Simulation summary

[PBEsol] Ga8P3As3Sb2 [Pm]: calculated gap between filled and empty levels = 0.075 eV
[r2SCAN] Co₂Pd [No. 164], (112̄0) surface, slab thickness = 3.9 Å (remark: doubtful: it includes the strain energy of another functional's geometry): surface energy = 2.0 J/m²
[PET-OMat-S (machine-learned potential)] ScInGaN₃ [No. 156]: lowest optical phonon at the zone centre (negative if imaginary) = 98.31 cm⁻¹
[LDA+U] CdMnCl₄ [No. 12], two-dimensional crystal, 1L: largest spin moment on one atom = 4.573 μB
[PBE] GaAlN2 [P3m1], neutral Al vacancy, 36-atom cell: net spin moment of the cell = 2.999 μB, largest spin moment on one atom = 0.453 μB
[PBEsol] Ba₂ScTaO₆ [No. 25]: lattice constant a = 4.084 Å, lattice constant b = 8.275 Å, lattice constant c = 4.090 Å
[LDA] WMo₂, film with its surfaces parallel to the (110) planes, approximately 9 Å thick, with Nb on the outermost Mo sites: density of states within about 0.2 eV of the Fermi level = 0.792 states/eV per atom
[PBEsol] CsSrBr3 [Pnma], (001) surface, 16.2 Å film: surface energy = 0.2 J/m²
[PBEsol] WSiC₂ [No. 186]: volume = 12 Å³ per atom
[HSEsol] zinc-blende tin carbide [No. 216], B_{Sn}, 12.5% B-doped: calculated widest gap near the Fermi level = 1.180 eV, calculated gap between filled and empty levels = 0.000 eV
[PBEsol] WC-type niobium nitride, (112̄0) surface, slab thickness = 4.4 Å: work function = 3.9 eV [experiment: NbN (phase not stated): work function 3.92 eV]
[PBE] In2GaN3 [Cmc21], (100) surface, 5.2 Å film: surface energy = 1.4 J/m²